We ran r2SCAN+rVV10 on TlAgTe3 in C2/c and found that its mean Bader basin volume (Tl) is 31.0 Å³, its mean Bader basin volume (Ag) is 23.1 Å³ and its mean Bader basin volume (Te) is 35.1 Å³.
We ran r²SCAN on PtGa5 in I4/mcm and found that its mean Bader basin volume (Pt) is 21.6 Å³ and its mean Bader basin volume (Ga) is 16.2 Å³.
When InNbF₆ in R3̄m is calculated with r²SCAN, the mean Bader basin volume (In) is 31.5 Å³, the mean Bader basin volume (Nb) is 8.4 Å³ and the mean Bader basin volume (F) is 16.3 Å³.
When Mg₂Pd₃Pt₄ in C2/m is calculated with r²SCAN, the mean Bader basin volume (Mg) is 5.1 Å³, the mean Bader basin volume (Pd) is 16.5 Å³ and the mean Bader basin volume (Pt) is 19.3 Å³.
When Tl3CeBi3Se8 in R-3m is calculated with r2SCAN+rVV10, the mean Bader basin volume (Tl) is 31.0 Å³, the mean Bader basin volume (Ce) is 19.7 Å³, the mean Bader basin volume (Bi) is 23.9 Å³ and the mean Bader basin volume (Se) is 34.2 Å³.
We ran r²SCAN on LaAg₅Se₄ in Immm and found that its mean Bader basin volume (Ag) is 22.3 Å³, its mean Bader basin volume (La) is 21.8 Å³ and its mean Bader basin volume (Se) is 27.7 Å³.
When Y2RhPd in P4/mmm is calculated with r²SCAN, the mean Bader basin volume (Y) is 15.0 Å³, the mean Bader basin volume (Rh) is 26.2 Å³ and the mean Bader basin volume (Pd) is 26.4 Å³.
When ordered SnI₁.₇₅Br₀.₂₅ in P3m1 is calculated with r2SCAN+rVV10, the mean Bader basin volume (Sn) is 25.0 Å³, the mean Bader basin volume (I) is 47.9 Å³ and the mean Bader basin volume (Br) is 39.2 Å³.
We ran r²SCAN on Pd6Ag3Ge in P21/m and found that its mean Bader basin volume (Pd) is 16.0 Å³, its mean Bader basin volume (Ag) is 16.0 Å³ and its mean Bader basin volume (Ge) is 12.4 Å³.
When AuTiS₂ in R3̄m is calculated with r²SCAN, the mean Bader basin volume (Au) is 24.1 Å³, the mean Bader basin volume (Ti) is 9.1 Å³ and the mean Bader basin volume (S) is 21.1 Å³.
We ran r2SCAN+rVV10 on KAgZrSe3 in Cmcm and found that its mean Bader basin volume (K) is 20.7 Å³, its mean Bader basin volume (Ag) is 19.7 Å³, its mean Bader basin volume (Zr) is 13.8 Å³ and its mean Bader basin volume (Se) is 31.9 Å³.
We ran r2SCAN+rVV10 on AcTeCl in Pnma and found that its mean Bader basin volume (Ac) is 24.7 Å³, its mean Bader basin volume (Te) is 41.6 Å³ and its mean Bader basin volume (Cl) is 25.8 Å³.
When Co₃CrO₈ in Cc is calculated with r2SCAN+U, the mean Bader basin volume (Co) is 6.6 Å³, the mean Bader basin volume (Cr) is 6.9 Å³ and the mean Bader basin volume (O) is 11.1 Å³.
We ran r2SCAN+rVV10 on ZnGaAlTe4 in I-4 and found that its mean Bader basin volume (Zn) is 17.0 Å³, its mean Bader basin volume (Ga) is 18.0 Å³, its mean Bader basin volume (Al) is 8.5 Å³ and its mean Bader basin volume (Te) is 42.1 Å³.
We ran r²SCAN on Y₂NiPd in Pmn2₁ and found that its mean Bader basin volume (Y) is 16.6 Å³, its mean Bader basin volume (Ni) is 23.8 Å³ and its mean Bader basin volume (Pd) is 27.9 Å³.
We ran r²SCAN on V₃Ir₅ in Amm2 and found that its mean Bader basin volume (V) is 8.9 Å³ and its mean Bader basin volume (Ir) is 16.7 Å³.